According to r2SCAN meta-GGA, monoclinic AlGa<sub>3</sub>P<sub>3</sub>As [Cm, monoclinic] (+3% (001) biaxial strain) has a hole mass (harmonic mean over directions) of 0.213 m_e.
According to GGA-PBE, orthorhombic MnNbAs<sub>5</sub> [Pnma, orthorhombic] has a largest spin moment on one atom of 2.800 μB.